First-principles data

r2SCAN meta-GGA predicts that Hg2SnSiP4 (space group I-4) has a bulk modulus of 74 GPa.

r2SCAN meta-GGA gives cubic MgWRu2 (space group Fm-3m) a bulk modulus of 246 GPa.

r2SCAN+U+rVV10 predicts that tetragonal FeWO4Cl (space group P4/nmm) has a bulk modulus of 46 GPa.

r2SCAN meta-GGA predicts that orthorhombic Zn2TeO5 (space group Cmcm) has a bulk modulus of 149 GPa.